Simulation summary

- amorphous SiO2 with 4.1 OH per nm², reaction [C2H3O2]* + Mo(NtBu)2(NMe2)2 → NMe2* + [C2H3O2]Mo(NtBu)2(NMe2) (Mo(NtBu)2(NMe2)2 = bis(tert-butylimido)bis(dimethylamido)molybdenum) at a full inhibitor layer of acetic acid (bound by AcOH + OH* → C2H3O2* + H2O; 3.4 per nm²), 1.45 nm² cell, gas at 10 Pa: transition-state theory on HSE06-D3(BJ)//r²SCAN+rVV10 (remark: not checked against measurements; from a constrained structure, not a true saddle; one patch of a glass that a learned potential made; the slab has a lower form; with estimated vibrations) decadic logarithm of the rate coefficient in s⁻¹ for reaction out of the adsorbed state at 250 °C -2.4